Compound, Space group, System, Theory, Result
Ta, "Im-3m, No. 229", "Ir diffusion via vacancies, on the Ta sublattice, in a pair with one Ta vacancy", r²SCAN, "Bader charge on Ir in the most stable configuration -2.08 e; local magnetic moment on Ir in the most stable configuration 0 μ_B; defect-induced volume change upon relaxation, lowest-energy state -13.2 Å3; nearest iridium-tantalum separation in the lowest-energy state 2.80 angstrom"
TiN, "Fm-3m, No. 225", interstitial Ir diffusion, r²SCAN, q_Bader(Ir) at the transition state -0.20 e; magnetic moment of Ir at the transition state 0 μ_B; defect relaxation volume in the saddle-point configuration 27.3 Å3; minimum Ir-N distance at the transition state 1.93 angstrom; minimum Ir-Ti distance at the transition state 2.14 angstrom